{"compound": "Al(Me-amd) adsorbed on Al/Ni-terminated NiAl(110)", "system": "Me-amd: N,N'-dimethylacetamidinate", "method": "rev-vdW-DF2", "closest Al(ads)–Ni(surf) contact [Å]": 2.39, "shortest bond between an Al atom of the adsorbate and an Al atom of the surface [Å]": 2.85, "longest intra-adsorbate Al-N bond length [Å]": 1.94, "longest intra-adsorbate C-N bond length [Å]": 1.45, "d(Al–C) in the adsorbate [Å]": 2.36, "internal C-C bond length of the adsorbate [Å]": 1.49}